fluorinated m-HfO2(-111) slab with F coverage of 18.3 nm⁻², one impact of a neutral 25 eV Ne atom, θ = 0° from the surface normal, impact parameter b = 1.14 Å (F, height 1.0 Å) and 1.30 Å (Hf, depth 0.5 Å), T_slab = 0 K, depth = 0 at the topmost host atom, negative above by r2SCAN molecular dynamics (remark: one trajectory, not a mean) -> kinetic energy of the projectile (at 0.8 fs) 25.00 eV, kinetic energy of the projectile (at 5 fs) 24.82 eV, kinetic energy of the projectile (at 9.3 fs) 22.97 eV, kinetic energy of the projectile (at 13.9 fs) 17.39 eV, kinetic energy of the projectile (at 19.1 fs) 15.74 eV, kinetic energy of the projectile (at 24.7 fs) 10.71 eV
clean (100) surface of TiN, one impact of a neutral 5 eV O atom, normal incidence, on a line 1.08 Å from N at the top and 1.12 Å from Ti 0.2 Å below the top, slab at 0 K, depth measured down from the highest host atom, negative above it by r2SCAN molecular dynamics (remark: the total energy wasn't well conserved; one trajectory, not a mean) -> kinetic energy of the projectile (at 44.6 fs) 3.25 eV, kinetic energy of the projectile (at 54.7 fs) 3.07 eV, kinetic energy of the projectile (at 81 fs) 1.52 eV, kinetic energy of the projectile (at 175.3 fs) 0.03 eV, kinetic energy of the projectile (at 263.5 fs) 1.00 eV, kinetic energy of the projectile (at 306 fs) 0.68 eV
Si(100)-(2×1):Br with one Br per dimer Si atom, one impact of a neutral 25 eV Br atom, incident along the surface normal, aim point 0.1 Å from the topmost Si, trajectory 0.77 Å from Br (2.1 Å above the top) and 0.10 Å from a top Si, T = 0 K, depth measured down from the topmost host atom (negative above) by r2SCAN molecular dynamics (remark: one trajectory, not a mean) -> kinetic energy of the projectile (at 1.2 fs) 25.22 eV, kinetic energy of the projectile (at 9.2 fs) 25.25 eV, kinetic energy of the projectile (at 17.3 fs) 25.24 eV, kinetic energy of the projectile (at 25.4 fs) 24.08 eV, kinetic energy of the projectile (at 34.2 fs) 15.34 eV, kinetic energy of the projectile (at 37.3 fs) 10.57 eV